Simulation summary

| compound | space group | theory | remark | ratio of bulk modulus to shear modulus | longitudinal speed of sound [km/s] | transverse sound velocity [km/s] | average acoustic velocity [km/s] | Debye temperature θD [K] | κ_min [W/m-K] |
|---|---|---|---|---|---|---|---|---|---|
| AgAu6Al | P4/mmm | r2SCAN | metallic, and in good metals electrons carry most of the heat | 8.56 | 3.24 | 1.03 | 1.17 | 136 | 0.44 |
| AgIn3Se5 | P1 | r2SCAN+rVV10 | - | 2.31 | 3.15 | 1.65 | 1.85 | 181 | 0.39 |